DFT results

[harmonic transition-state theory on rev-vdW-DF2] reaction IrCp(CO)2* → IrCp(CO)* + CO* on Ir(211) precovered with 7.7 CO per nm², 1.82 nm² cell (remark: this method missed its lab check on clean surfaces' barriers; an adsorbate's ring lies on the surface, and has nearly left its metal; an adsorbed state may be short-lived; may be too fast, as any rise to the separated fragments isn't counted): log10 kf(200 °C) in s⁻¹ = 12.0, log10 kf(300 °C) in s⁻¹ = 12.1, log10 kf(400 °C) in s⁻¹ = 12.2